Calculated properties

A surface O atom (bonded to 3 Ti, and to Si of the adsorbate; 0.1 Å above the adsorbate-free surface's top heavy atom) beside the adsorbed product of the step O-H* + SiH3(NiPr2) → O-SiH3* + HNiPr2 on O/TiN(111) (1 ML in bulk-continuation N sites, 1/3 of the O present as OH) (adsorbate coverage of 1.08 per nm²) was studied in r²SCAN ΔSCF on r²SCAN+rVV10 geometries (remark: its lab check passed, but had no case like this; an idealized termination; the product may have lower forms), where its core-level O 1s binding energy (from the Fermi level, calibrated to one measured line) equals 531.98 eV.

Within r2SCAN, Ga_In–C_O in c-indium oxide (charge +2, C1 symmetry, local vibrational mode: the 3rd highest of 3 found about its light atoms, mainly a stretch of Ga-C) (remark: its lab check passed, but had no case like this) is found to have an isotope shift of the harmonic wavenumber (¹³C in place of ¹²C at the defect's C) of -8.8 cm-1.

The band of the O-H stretch of hydrogen-bonded OH bonded to Ga and In (one mode per cell) at the reacting site after the step O-AlCl2* + H2O → O-AlCl(OH)* + HCl (earlier: AlCl3 monomer binds at O-H and loses Cl as HCl) on amorphous InGaZnO4 with 6.9 OH per nm² (1.2 nm² cell) was studied in r²SCAN+rVV10 (remark: not checked against measurements; one small patch, and a learned potential made the glass; noisy force constants; the product may have lower forms), where its infrared intensity (per cell, field normal to the surface) equals 14 km/mol.

Within PBE0-D3(BJ) on r²SCAN+rVV10 geometries, the reaction Si-H + NH3 → Si-NH2 + H2 of one molecule with one Si-H bond in hydrogenated amorphous silicon, with 10% H (modelled as H12Si108) (at one 1.5 Å bond picked as typical, with the attacked Si bonded to H at 1.50, Si at 2.35, Si at 2.36 and Si at 2.36 Å, and the leaving H to 1 Si) (remark: a learned potential made the glass) is found to have a computed gap of the cell at Γ (before the molecule comes) of 2.44 eV, a computed gap of the cell at Γ (with the molecule beside it, before it reacts) of 2.33 eV and a computed gap of the cell at Γ (in the product) of 2.42 eV.

the elementary step CHCHCCHCH* + * → CHCHCCHC* + H* on NiAl(100) with Al termination was studied in r²SCAN+rVV10//rev-vdW-DF2 (remark: the same calculation in rev-vdW-DF2 missed its lab check), where its activation barrier from the adsorbed reactant equals 2.15 eV.

Within LAK on r²SCAN geometries, an O atom (bonded to 4 In; 3.19 Å from the defect) at an O vacancy holding one H (charge -1; as H on metal; the missing O was bonded to 4 In; nearest metals In at 1.7 Å, In at 2.3 Å, In at 2.4 Å, In at 2.7 Å and In at 3.2 Å) in amorphous In-Ga mixed oxide with a molar In-to-Ga ratio of 3:1 (remark: such values missed their lab check; a learned potential made the glass; it may ionize in a larger cell; metals trap two of the electrons, and in HSE06 such forms are almost never as stable as charge +1) is found to have a quadrupole coupling C_Q of ¹⁷O of 3.49 MHz.

Within DD-r²SCAN + one-dimensional multiphonon theory with HSE06 coupling, Zr on Si's site next to interstitial O in alpha-quartz SiO2 (P3221) (net spin 0 μB at charge 0 and 1 μB at charge -1) (remark: a lower electronic state was found; other routes probably dominate; such values missed their lab check badly, and real capture can be far faster) is found to have a direct multiphonon capture cross-section at 300 K (hole capture at charge -1) of 7.3e-19 cm².

An O atom (bonded to 1 In and 3 Zn; 2.88 Å from the defect) at an O vacancy (charge +2; the missing O was bonded to 2 In and 2 Zn; nearest metals Zn at 2.1 Å, In at 2.2 Å, In at 2.6 Å, Zn at 2.8 Å and Zn at 3.1 Å) in amorphous In-Ga-Zn oxide (In:Ga:Zn = 5:1:6) was studied in r2SCAN (remark: such values missed their lab check; a learned potential made the glass), where its quadrupole coupling C_Q of ¹⁷O equals 3.29 MHz and its field-gradient asymmetry η equals 0.35.

Within r²SCAN + transition-state theory, oxygen vacancy in amorphous In–Ga–Mg–O (In:Ga:Mg = 1:1:1) (mean value over the sites) (remark: a learned potential made the glass; not checked against measurements) is found to have a log10 of the lowest-barrier hop's rate per second (charge +2, the vacancy moves, at 100 °C) of 4.7, a log10 of the lowest-barrier hop's rate per second (charge +2, the vacancy moves, at 250 °C) of 7.0 and a log10 of the lowest-barrier hop's rate per second (charge +2, the vacancy moves, at 400 °C) of 8.4.

the reaction Rh(MeCp)* → Rh(cyclo[C(CH2)CHCHCHCH])* + H* on Rh(100) was studied in non-spin-polarized r²SCAN+rVV10//rev-vdW-DF2 (remark: the same calculation in rev-vdW-DF2 missed its lab check; these minima needn't be the lowest), where its forward barrier from the local minimum just before the transition state equals 0.491 eV and its reverse barrier from the local minimum just after the transition state equals 1.012 eV.

octafluorocyclobutane adsorbed on Si(100)-(2×1), with one NH2 and one H on each dimer, and every NH2 on the same side of the row (not dissociated, surface concentration 0.85E14 cm-2) was studied in rev-vdW-DF2//r²SCAN+rVV10 (remark: not checked against measurements), where its adsorption energy (negative if bound) equals -0.26 eV.

Within r²SCAN ΔSCF on r²SCAN+rVV10 geometries, a Cl atom (in Cl2Hf; bonded to Hf; one of 2 alike) of the adsorbed product of the step O-H* + O-HfCl3* → (O)2HfCl2* + HCl (earlier: HfCl4 binds at O-H and loses Cl as HCl) on hydroxylated α-Al2O3(0001) (15.3 bridging OH/nm²) (adsorbate coverage of 0.73 per nm²) (remark: not checked against measurements; the product may have lower forms) is found to have a core-level Cl 2p3/2 binding-energy shift (relative to Cl bonded to Hf in gaseous HfCl4) of -3.46 eV, an initial-state part of the Cl 2p3/2 shift (relative to Cl bonded to Hf in gaseous HfCl4) of -2.66 eV and a final-state (screening) part of the Cl 2p3/2 shift (relative to Cl bonded to Hf in gaseous HfCl4) of -0.80 eV.

Within r²SCAN ΔSCF, the O atom (of those within 4 Å) whose 1s level changes most at an O vacancy holding one H (charge -1; with two electrons trapped on metals) in amorphous In-Zn mixed oxide with a molar In-to-Zn ratio of 1:1 (remark: not checked against measurements; a learned potential made the glass; most sites may ionize in a larger cell; some sites aren't minima in HSE06; most sites are probably less stable than at charge +1) is found to have a scatter (1σ) of the core-level O 1s binding-energy shift (over 18 sites) of 0.43 eV.

The C_B defect in c-boron nitride (overall spin moment 0 μB when the defect charge is +1, 1 μB when it is 0) was studied in HISS (remark: one charge is never the lowest (negative U); from an extrapolated curve; such values missed their lab check), where its relaxation energy (charge 0, from the geometry of charge +1) equals 2.57 eV and its Huang Rhys factor (charge 0, from the geometry of charge +1) equals 30.

Zn_Ga substitutional defect in the Ga core of a pure-edge Lomer dislocation in gallium phosphide (F-43m) (Burgers vector 1/2⟨110⟩, line along ⟨110⟩, glide plane (001), core structure: 5/7 ring, one defect per 15.4 Å of line) was studied in r2SCAN (remark: the crystal between the cell's cores is strongly sheared), where its distance from Zn to its nearest atom (in the bulk, charge -1) equals 2.35 Å and its Löwdin charge of Zn (in the bulk, charge -1) equals 1.29 e.

the vapor-phase conversion of BBr3 and Al(CH3)2Cl into BBr2Cl and Al(CH3)2Br by exchange of ligands was studied in transition-state theory with Eckart tunneling on PW6B95-D3(BJ)//ωB97X-D3(BJ) (remark: not checked against measurements; overstated, as the saddle lies below the reactants), where its log10 of the rate constant in cm³ molecule⁻¹ s⁻¹ (100 °C, high-pressure limit) equals -12.4, its log10 of the rate constant in cm³ molecule⁻¹ s⁻¹ (200 °C, high-pressure limit) equals -13.0, its log10 of the rate constant in cm³ molecule⁻¹ s⁻¹ (300 °C, high-pressure limit) equals -13.3 and its log10 of the rate constant in cm³ molecule⁻¹ s⁻¹ (400 °C, high-pressure limit) equals -13.5.

one C atom on free-standing monolayer h-BN with a four-atom hole (one N and its three neighbours) whose 6 rim atoms each carry one H was studied in r²SCAN+rVV10 (remark: r2SCAN+rVV10 missed the one such barrier measured; the atom falls into the opening, which then holds it; a hop in from further out wasn't calculated; leaving the opening costs more), where its barrier to pass through the sheet from where it lands equals 0.00 eV.

An O atom (bonded to 3 In; 3.10 Å from the defect) at an O vacancy (charge 0; the missing O was bonded to 3 In and 1 Zn; nearest metals In at 1.6 Å, In at 2.1 Å, In at 2.4 Å, Zn at 2.7 Å and In at 3.7 Å) in amorphous In-Zn mixed oxide with a molar In-to-Zn ratio of 2:1 was studied in r2SCAN (remark: such values missed their lab check; a learned potential made the glass; it may ionize in a larger cell), where its quadrupole coupling C_Q of ¹⁷O equals 3.82 MHz and its field-gradient asymmetry η equals 0.34.

Tc on Zr's site in monoclinic ZrO2 (P21/c) (net spin 2 μB at charge -3 and 1 μB at charge -4, in a metastable form at charge -3) was studied in DD-r²SCAN (remark: one charge is never the lowest (negative U)), where its mass-weighted displacement ΔQ between the charge states (-3/-4) equals 7.98 amu^½ Å and its largest displacement of an atom between the charge states (-3/-4) equals 0.93 Å.

A surface Ta atom (bonded to H and 10 Ta, and to F of the adsorbate; level with the adsorbate-free surface's top heavy atom) beside reacted HF (split into F (on Ta) and H (on Ta)) on bare Ta(110) surface (adsorbate coverage of 0.81 per nm²) was studied in r²SCAN ΔSCF on r²SCAN+rVV10 geometries (remark: its lab check passed, but had no case like this; other products may be lower), where its core-level Ta 4f7/2 binding energy (from the Fermi level, calibrated to one measured line) equals 22.23 eV, its core-level Ta 4f7/2 binding-energy shift (relative to the substrate's own line) equals 0.66 eV, its initial-state part of the Ta 4f7/2 shift (relative to the substrate's own line) equals 0.77 eV and its final-state (screening) part of the Ta 4f7/2 shift (relative to the substrate's own line) equals -0.11 eV.

A Ga atom (with a share of the trapped electrons; neighbours O at 1.87, 1.94, 1.95 and 2.03 Å; nearest metal Ga at 2.47 Å; 4.9 Å from the defect) at interstitial H (charge -1; as a hydroxyl; nearest metals Ga at 2.3 Å, Zn at 2.4 Å, Ga at 2.6 Å, Ga at 3.1 Å and Zn at 3.2 Å) in amorphous Ga-Zn mixed oxide with a molar Ga-to-Zn ratio of 5:1 was studied in HSE06 on r²SCAN geometries (remark: such values missed their lab check; a learned potential made the glass; metals trap two of the electrons; the sign means little, as η is near 1), where its quadrupole coupling C_Q of ⁷¹Ga equals 19.1 MHz and its field-gradient asymmetry η equals 0.98.

heavily P-doped γ-InSe (R3m), [P] = 3.4×10²⁰ cm⁻³ (2% of Se sites) (bulk layered, fixed cell of the undoped crystal (r2SCAN+rVV10), periodic neutral dopants, lower-half site (along z) with 3 In nearest neighbors, 3m site, SOC excluded) was studied in r²SCAN on r²SCAN+rVV10 geometries (remark: the same calculation in HSE06 missed its lab check; another form is close in energy, and other methods may prefer it), where its computed change in the band gap (undoped host with as many holes in jellium) equals 0.011 eV, its rise of the absorption edge (undoped host with as many holes in jellium) equals 0.479 eV, its optical effective mass (undoped host with as many holes in jellium) equals 0.490 m_e and its unscreened plasma energy (undoped host with as many holes in jellium) equals 0.978 eV.

An O atom (bonded to 2 Ga and 1 Zn; 2.33 Å from the defect) at interstitial H (charge -1; as a hydroxyl; nearest metals Ga at 2.4 Å, Ga at 2.6 Å, Zn at 2.7 Å, Ga at 2.8 Å and Ga at 2.8 Å) in amorphous Ga-Zn mixed oxide with a molar Ga-to-Zn ratio of 1:1 was studied in LAK on r²SCAN geometries (remark: such values missed their lab check; a learned potential made the glass; metals trap two of the electrons), where its quadrupole coupling C_Q of ¹⁷O equals 4.04 MHz.

Within rev-vdW-DF2, decomposition of adsorbed CH3OH to adsorbed CH3 and adsorbed OH on Mo(321) with 7.2 preadsorbed Cl atoms per nm² (slab cell with a surface area of 1.11 nm²) is found to have a C-O distance in the transition state (breaking bond) of 2.08 Å, a magnitude of the transition state's imaginary frequency (rigid slab) of 420 cm-1, a net Bader charge on the adsorbate in the transition state of -0.27 e and a zero-point correction to the forward barrier of -0.13 eV.

Within r²SCAN on r²SCAN+rVV10 geometries, a freestanding HfO2 membrane with (010) faces and 2 cation layers, derived from the polar oIII polymorph (Pca2_1) (c-axis polarization, 2 H2O added to each side of the slab, in-plane cell area 26 Å²) (remark: not checked against measurements) is found to have an energy relative to the bulk monoclinic (P21/c) phase and free H2O at 0 K of -74.6 meV per cation.

Ni at the Cu(111)/C-terminated 3C-SiC(-1-1-1) coincidence interface (substituting on the most open Cu site, one solute atom per 0.72 nm², matched at 13:9 surface cells, rotated by 13.9°, SiC strained by -1.4% and -1.4%) was studied in r2SCAN (remark: not checked against measurements; an idealized interface, with no sites tried inside the SiC), where its segregation energy from a substitutional site in bulk Cu (negative if bound) equals 0.04 eV.

the reaction SiH3I* → SiH2I* + H* on Si-terminated HfSi(210) (axes b < c < a) was studied in rev-vdW-DF2 (remark: not checked against measurements), where its reaction energy (each species adsorbed separately) equals 0.05 eV.

a slab model of the monoclinic Hf0.5Zr0.5O2 (111) surface (P21/c, free-standing, 6 cation layers) (Hf/Zr alternating plane by plane, clean surfaces, 2 substitutional Gd at Hf sites with 1 O vacancy in a 49 Å² lateral cell, dopants in the surface cation layer) was studied in one-shot HSE06 on r²SCAN+rVV10 orbitals and geometries (remark: not checked against measurements; the k-mesh can miss a band edge; 4f levels left out), where its ionisation energy (face near the dopants) equals 7.42 eV, its ionisation energy (far face) equals 7.78 eV, its electron affinity (face near the dopants) equals 2.07 eV, its electron affinity (far face) equals 2.43 eV and its computed band gap (counting any surface states) equals 5.35 eV.

An O atom (in C4CoO4; bonded to C; O-C 1.16 Å; one of 6 alike) of reacted Co2(CO)8 (split into 2 × C4CoO4 (on Cu)) on bare Cu(111) surface (adsorbate coverage of 1.14 per nm²) was studied in PBEsol ΔSCF on r²SCAN+rVV10 geometries (remark: not checked against measurements; other products may be lower), where its core-level O 1s binding-energy shift (relative to O bonded to C in gaseous Co2(CO)8, a mean over 6 such atoms, after adding the adsorbate-free surface's work function) equals -3.26 eV.

The Ca_i defect in N5Ta4 (I4/m) was studied in optB86b-vdW on r²SCAN geometries (remark: not checked against measurements), where its solution energy (against bulk Ca) equals -0.09 eV.

Within r2SCAN, an O atom (bonded to 3 In and 1 Ga; 3.16 Å from the defect) at an O vacancy holding two H (charge 0; as two H on metals; the missing O was bonded to 3 In; nearest metals In at 1.9 Å, In at 2.1 Å, In at 2.3 Å, In at 3.1 Å and Ga at 3.4 Å) in amorphous In-Ga-Zn-O (In:Ga:Zn = 2:1:1) (remark: not checked against measurements; a learned potential made the glass; with the core hole its sign may differ) is found to have an initial-state O 1s binding-energy shift (relative to its element's mean in the defect-free film) of 0.58 eV and an initial-state O 1s binding-energy shift (relative to the same atom without the defect) of -0.01 eV.

Within HSE06 (relaxed in HSE06), hydrogen interstitial defect in a-In-Ge-O, In/Ge = 5/1 (mean across samples) (remark: a learned potential made the glass; not checked against measurements; the RPA puts such levels lower in energy) is found to have a transition level below conduction band (+1/-1, between each charge's most stable site, counting only the hydride at -1) of -1.19 eV.